With DFT-r2SCAN, we obtain for interstitial H near the interface of monoclinic ZrO2(001) on amorphous SiO2 (0.9 Å into the amorphous SiO2 from interface 1, bonded to 1 O at charge +1, bonded to 1 Si at charge -1) (remark: one site in one model; includes a wider rearrangement of the stack; its depth differs with its charge; the same calculation in HSE06 missed its lab check) a CTL (+1/-1) relative to the m-ZrO2 VBM of 3.49 eV.